formula; symmetry; theory; remark; B/G; longitudinal sound velocity [km s⁻¹]; vt [km s⁻¹]; Debye velocity [km s⁻¹]; TD [K]; κph,min [W/(m·K)]
La4AsP2Se; P2/m; r2SCAN+rVV10; metallic, and in good metals electrons carry most of the heat; 1.68; 4.92; 2.84; 3.15; 308; 0.64